Computed values

RuAlSrO6 (space group P312), 300 K | r²SCAN | lattice component of thermal conductivity (κl): 3.2 W/m-K | lattice thermal conductivity κl in the absence of isotopic disorder: 3.2 W/m-K | phonon thermal conductivity κph in grains of size 100 nm: 2.6 W/m-K | phonon thermal diffusivity Dph: 1.4 mm²/s | CV per unit volume: 2.37 MJ/(m³ K) | heat-capacity-weighted phonon–phonon linewidth in per cent of frequency: 3.1
Zn3BeO4 (space group Pmn21), at 300 K | r²SCAN | lattice component of thermal conductivity (κl): 19 W/m-K | lattice thermal conductivity κl in the absence of isotopic disorder: 20 W/m-K | phonon thermal conductivity κph in grains of size 100 nm: 8.8 W/m-K | phonon thermal diffusivity Dph: 6.5 mm²/s | CV per unit volume: 2.94 MJ/(m³ K) | heat-capacity-weighted phonon–phonon linewidth in per cent of frequency: 0.93
AuGd3O6 (space group P-1), 300 K | r²SCAN | a-axis lattice thermal conductivity: 6.6 W/m-K | lattice contribution to the b-axis thermal conductivity: 7.0 W/m-K | lattice thermal conductivity along [001]: 5.5 W/m-K
barium gallate (space group Cmc2_1), 300 K | r²SCAN | lattice component of thermal conductivity (κl): 2.4 W/m-K | lattice thermal conductivity κl in the absence of isotopic disorder: 2.4 W/m-K | phonon thermal conductivity κph in grains of size 100 nm: 1.7 W/m-K | phonon thermal diffusivity Dph: 1.1 mm²/s | CV per unit volume: 2.12 MJ/(m³ K) | heat-capacity-weighted phonon–phonon linewidth in per cent of frequency: 2.3
Y2MgZrO6 (space group P21/c), at 300 K | r²SCAN | lattice component of thermal conductivity (κl): 3.3 W/m-K | lattice thermal conductivity κl in the absence of isotopic disorder: 3.3 W/m-K | phonon thermal conductivity κph in grains of size 100 nm: 2.5 W/m-K | phonon thermal diffusivity Dph: 1.2 mm²/s | CV per unit volume: 2.67 MJ/(m³ K) | heat-capacity-weighted phonon–phonon linewidth in per cent of frequency: 3.1
SnIn2Te (space group I-42d), 300 K | r²SCAN+rVV10 | a-axis lattice thermal conductivity: 4.1 W/m-K | lattice contribution to the b-axis thermal conductivity: 4.1 W/m-K | lattice thermal conductivity along [001]: 3.7 W/m-K
RbPt2S3 (space group R-3m), at 300 K | r²SCAN | lattice component of thermal conductivity (κl): 2.6 W/m-K | lattice thermal conductivity κl in the absence of isotopic disorder: 2.7 W/m-K | phonon thermal conductivity κph in grains of size 100 nm: 2.0 W/m-K | phonon thermal diffusivity Dph: 1.7 mm²/s | CV per unit volume: 1.53 MJ/(m³ K) | heat-capacity-weighted phonon–phonon linewidth in per cent of frequency: 1.3
AlKAs2O7 (space group P-1), 600 K | r²SCAN | lattice component of thermal conductivity (κl): 1.4 W/m-K | lattice thermal conductivity κl in the absence of isotopic disorder: 1.4 W/m-K | phonon thermal conductivity κph in grains of size 100 nm: 1.4 W/m-K | phonon thermal diffusivity Dph: 0.52 mm²/s | CV per unit volume: 2.77 MJ/(m³ K) | heat-capacity-weighted phonon–phonon linewidth in per cent of frequency: 6.4